First-principles data

Compound  Space group  Functional  Isotropic aggregate VS [km/s]  ΘD (elastic) [K]
orthorhombic CuMg3Ni2Y6  Cmmm, No. 65  MACE-MPA-0 (machine-learned potential)  2.318  267.8
monoclinic CdGeS4SnZn  Pm, No. 6  DFT (PBEsol)  1.710  202.1
YSAt  P21/m  DFT (PBEsol)  1.144  115.5
orthorhombic AlCaGaTe4  Ama2, No. 40  PET-OMat-S (machine-learned potential)  1.565  163.2
rhombohedral Ba3GeOS4  R3m, No. 160  DFT (PBEsol)  1.911  211.2
triclinic Cd4Mg2S3SeTe2  P1, No. 1  DFT (PBEsol)  1.819  201.8
trigonal AlIn5P6  P-31m, No. 162  DFT (PBEsol)  2.338  288.5
orthorhombic Ga2In5P7  Imm2, No. 44  PET-OMat-S (machine-learned potential)  2.816  319.8
monoclinic Al4NP3  Cm, No. 8  PET-OMat-S (machine-learned potential)  4.584  581.1
monoclinic In2N4ZnZr  Pm, No. 6  DFT (PBEsol)  2.770  379.9
trigonal Al2As2BP  P3m1, No. 156  DFT (PBEsol)  3.572  443.6
rhombohedral AuK3SSe  R3c, No. 161  PET-OMAD-S (machine-learned potential)  1.525  159.2